Simulation summary

[DFT-r2SCAN] Pt3Au (space group No. 187): unit-cell parameter a = 2.775 Å, c = 9.509 Å, crystal density = 20.48 g/cm3, mean nearest-neighbor separation = 2.775 Å
[DFT-r2SCAN] AuSnSb (space group No. 156): unit-cell parameter a = 4.128 Å, c = 5.062 Å, crystal density = 9.725 g/cm3, mean nearest-neighbor separation = 2.796 Å, minimum first-shell distance around Sb = 2.789 Å, distance from Sb to its farthest first-shell neighbor = 2.789 Å
[r2SCAN+D3(BJ)] Te2Se (space group No. 160), (0001) in-plane biaxial strain of +1.2%: unit-cell parameter a = 4.112 Å, c = 19.20 Å, crystal density = 5.922 g/cm3, mean nearest-neighbor separation = 2.905 Å, minimum first-shell distance around Te = 2.851 Å, distance from Te to its farthest first-shell neighbor = 3.011 Å
[DFT-r2SCAN] Ta2Nb4AsP5 (space group Cm): unit-cell parameter a = 11.97 Å, b-axis lattice constant = 3.345 Å, c = 10.09 Å, crystal density = 8.254 g/cm3, mean nearest-neighbor separation = 2.541 Å, β (conventional cell) = 106.3 °